DFT results

When orthorhombic Au2GeSb in No. 59 is calculated with r²SCAN, the number of 5s electrons per antimony atom in filled states is 1.9, the band center ε_5s − EF of occupied Sb states is -9.30 eV, the number of 5p electrons per antimony atom in filled states is 3.3 and the band center ε_5p − EF of occupied Sb states is -3.54 eV. We ran r2SCAN+rVV10 on monoclinic K2BiNpS4 in No. 10 and found that its number of 3p electrons per potassium atom in filled states is 6.0, its occupied K 3p band center relative to the valence band maximum is -14.39 eV, its number of 6s electrons per bismuth atom in filled states is 2.0, its occupied Bi 6s band center relative to the valence band maximum is -10.89 eV, its number of 6p electrons per bismuth atom in filled states is 2.1 and its number of 6d electrons per neptunium atom in filled states is 1.9. When monoclinic YSc3Zr2N6 in No. 12 is calculated with r²SCAN, the number of 2p electrons per nitrogen atom in filled states is 4.2 and the band center ε_2p − EF of occupied N states is -4.26 eV. We ran r²SCAN on cubic Fr2NaAlH6 in No. 225 and found that its number of 3p electrons per aluminum atom in filled states is 2.1, its occupied Al 3p band center relative to the valence band maximum is -2.14 eV, its number of 1s electrons per hydrogen atom in filled states is 1.4 and its occupied H 1s band center relative to the valence band maximum is -1.45 eV. We ran r²SCAN on Cu3Au12Zn in P4/mmm and found that its number of 3d electrons per copper atom in filled states is 9.8, its band center ε_3d − EF of occupied Cu states is -2.27 eV, its number of 5d electrons per gold atom in filled states is 9.8, its band center ε_5d − EF of occupied Au states is -4.70 eV, its number of 3d electrons per zinc atom in filled states is 10 and its band center ε_3d − EF of occupied Zn states is -7.90 eV. When tetragonal CaLa2Pt2 in No. 127 is calculated with r²SCAN, the number of 5d electrons per lanthanum atom in filled states is 2.2, the band center ε_5d − EF of occupied La states is -2.40 eV, the number of 4f electrons per lanthanum atom in filled states is 0.2, the band center ε_4f − EF of occupied La states is -2.34 eV, the number of 5d electrons per platinum atom in filled states is 9.1 and the band center ε_5d − EF of occupied Pt states is -3.34 eV. We ran r²SCAN on hexagonal Sc2Fe3Pt in No. 194 and found that its number of 3d electrons per scandium atom in filled states is 1.9, its band center ε_3d − EF of occupied Sc states is -2.04 eV, its number of 3d electrons per iron atom in filled states is 6.7, its band center ε_3d − EF of occupied Fe states is -2.66 eV, its number of 5d electrons per platinum atom in filled states is 9.0 and its band center ε_5d − EF of occupied Pt states is -4.29 eV. We ran r2SCAN+U on Co2CrTi3(PO4)6 in R3 and found that its number of 3p electrons per phosphorus atom in filled states is 1.0, its occupied P 3p band center relative to the valence band maximum is -7.85 eV, its number of 2p electrons per oxygen atom in filled states is 5.0 and its occupied O 2p band center relative to the valence band maximum is -5.62 eV. We ran r²SCAN on tetragonal La5Sc4Ge4 in No. 87 and found that its number of 5d electrons per lanthanum atom in filled states is 2.2, its band center ε_5d − EF of occupied La states is -1.55 eV, its number of 4f electrons per lanthanum atom in filled states is 0.1, its band center ε_4f − EF of occupied La states is -1.20 eV, its number of 3d electrons per scandium atom in filled states is 1.7 and its band center ε_3d − EF of occupied Sc states is -1.19 eV. When monoclinic KLiInAs2 in No. 12 is calculated with r2SCAN+rVV10, the number of 3p electrons per potassium atom in filled states is 6.0, the occupied K 3p band center relative to the valence band maximum is -14.57 eV, the number of 5s electrons per indium atom in filled states is 1.1, the occupied In 5s band center relative to the valence band maximum is -6.02 eV, the number of 5p electrons per indium atom in filled states is 1.8 and the number of 4s electrons per arsenic atom in filled states is 1.6. We ran r2SCAN+rVV10 on AcSCl in P21/c and found that its number of 6d electrons per actinium atom in filled states is 1.7, its number of 5f electrons per actinium atom in filled states is 0.4, its occupied Ac 5f band center relative to the valence band maximum is -1.92 eV, its number of 3p electrons per sulfur atom in filled states is 4.6, its occupied S 3p band center relative to the valence band maximum is -1.11 eV and its number of 3p electrons per chlorine atom in filled states is 5.4. We ran r2SCAN+U+rVV10 on monoclinic C4H9Li2MoNO9 in No. 12 and found that its number of 4d electrons per molybdenum atom in filled states is 3.4, its occupied Mo 4d band center relative to the valence band maximum is -3.29 eV, its number of 2p electrons per carbon atom in filled states is 2.4, its occupied C 2p band center relative to the valence band maximum is -5.39 eV, its number of 2p electrons per oxygen atom in filled states is 4.8 and its occupied O 2p band center relative to the valence band maximum is -2.60 eV. We ran r2SCAN+U on tetragonal Ra2CuAmO6 in No. 139 and found that its number of 2p electrons per oxygen atom in filled states is 4.9 and its occupied O 2p band center relative to the valence band maximum is -2.37 eV. When monoclinic C15H12ClN3O5 in No. 4 is calculated with r2SCAN+rVV10, the number of 2p electrons per carbon atom in filled states is 2.6, the occupied C 2p band center relative to the valence band maximum is -5.39 eV, the number of 1s electrons per hydrogen atom in filled states is 0.6, the occupied H 1s band center relative to the valence band maximum is -6.28 eV, the number of 2p electrons per oxygen atom in filled states is 4.4 and the occupied O 2p band center relative to the valence band maximum is -3.98 eV. When orthorhombic BaAuZn2Ga in No. 44 is calculated with r²SCAN, the number of 5p electrons per barium atom in filled states is 6.0, the band center ε_5p − EF of occupied Ba states is -13.59 eV, the number of 5d electrons per gold atom in filled states is 9.7, the band center ε_5d − EF of occupied Au states is -4.80 eV, the number of 3d electrons per zinc atom in filled states is 10 and the band center ε_3d − EF of occupied Zn states is -7.38 eV. We ran r²SCAN on orthorhombic NaLiZnP2O7 in No. 20 and found that its number of 3d electrons per zinc atom in filled states is 9.9, its occupied Zn 3d band center relative to the valence band maximum is -3.83 eV, its number of 3p electrons per phosphorus atom in filled states is 1.1, its occupied P 3p band center relative to the valence band maximum is -5.05 eV, its number of 2p electrons per oxygen atom in filled states is 5.1 and its occupied O 2p band center relative to the valence band maximum is -2.78 eV. We ran r²SCAN on cubic Y6In2ON in No. 225 and found that its number of 4d electrons per yttrium atom in filled states is 1.9, its band center ε_4d − EF of occupied Y states is -2.32 eV, its number of 5s electrons per indium atom in filled states is 1.1, its band center ε_5s − EF of occupied In states is -6.15 eV, its number of 5p electrons per indium atom in filled states is 2.6 and its band center ε_5p − EF of occupied In states is -2.04 eV. We ran r²SCAN on monoclinic Ca8B3N8 in No. 12 and found that its number of 2p electrons per boron atom in filled states is 1.4, its band center ε_2p − EF of occupied B states is -5.76 eV, its number of 2p electrons per nitrogen atom in filled states is 4.6 and its band center ε_2p − EF of occupied N states is -4.25 eV. We ran r²SCAN on rhombohedral Y3CoNi8 in No. 166 and found that its number of 4d electrons per yttrium atom in filled states is 2.3, its band center ε_4d − EF of occupied Y states is -2.62 eV, its number of 3d electrons per cobalt atom in filled states is 7.8, its band center ε_3d − EF of occupied Co states is -1.96 eV, its number of 3d electrons per nickel atom in filled states is 8.9 and its band center ε_3d − EF of occupied Ni states is -1.94 eV. When monoclinic Ni3Sb2Se2 in No. 12 is calculated with r²SCAN, the number of 3d electrons per nickel atom in filled states is 8.8, the band center ε_3d − EF of occupied Ni states is -2.23 eV, the number of 5s electrons per antimony atom in filled states is 1.8, the band center ε_5s − EF of occupied Sb states is -9.60 eV, the number of 5p electrons per antimony atom in filled states is 3.2 and the band center ε_5p − EF of occupied Sb states is -3.82 eV. When monoclinic C4H3N3O4 in No. 14 is calculated with r2SCAN+rVV10, the number of 2p electrons per nitrogen atom in filled states is 3.1 and the occupied N 2p band center relative to the valence band maximum is -6.27 eV. We ran r²SCAN on hexagonal Nb2BAs in No. 194 and found that its number of 4p electrons per arsenic atom in filled states is 3.5 and its band center ε_4p − EF of occupied As states is -3.62 eV. We ran r2SCAN+U on tetragonal BaNdCuO2(BO3) in No. 100 and found that its number of 2p electrons per boron atom in filled states is 1.0, its occupied B 2p band center relative to the valence band maximum is -4.73 eV, its number of 2p electrons per oxygen atom in filled states is 5.1 and its occupied O 2p band center relative to the valence band maximum is -2.75 eV. We ran r²SCAN on rhombohedral BiAm3Ru4O14 in No. 166 and found that its number of 5f electrons per americium atom in filled states is 6.2, its band center ε_5f − EF of occupied Am states is -1.17 eV, its number of 4d electrons per ruthenium atom in filled states is 5.9, its band center ε_4d − EF of occupied Ru states is -3.60 eV, its number of 2p electrons per oxygen atom in filled states is 4.8 and its band center ε_2p − EF of occupied O states is -4.71 eV.